- BaAlGeH (space group P3m1, no. 156): HSE06 theoretical band gap 1.21 eV
- double perovskite strontium aluminum niobate: an optimally tuned hybrid with spin-orbit coupling theoretical band gap 5.19 eV
- ordered MgSn0.5Si0.5N2 (space group I-42m, no. 121): HSE06 theoretical band gap 2.67 eV
- GaSiSe (space group R-3m, no. 166): HSE06 theoretical band gap 1.59 eV
- ordered Ge0.125Si0.875 (space group R3m, no. 160): HSE06 theoretical band gap 1.07 eV
- Fe13O15 (space group P-1, no. 2): r2SCAN+U theoretical band gap 1.49 eV
- Mg2Ga2Se2S3 (space group P-3m1), start: r²SCAN: GW (G0W0@r2SCAN) theoretical band gap 3.09 eV
- CeCuPN (space group P4/nmm, no. 129): r2SCAN theoretical band gap 0.00 eV